First-principles data

With r2SCAN, we obtain for the Mo_i defect in 4H-silicon carbide (most stable configuration of each charge state) (remark: not checked against measurements) a relaxation volume (charge +1, Fermi level at the valence band top) of 15.2 Å³, a relaxation volume (charge +1, Fermi level at the conduction band bottom) of 15.5 Å³, a slope of the formation energy with tensile biaxial strain in the (001) plane (charge +1, Fermi level at the valence band top) of -512 meV/% and a slope of the formation energy with tensile strain under uniaxial stress along [100] (charge +1, Fermi level at the valence band top) of -205 meV/%.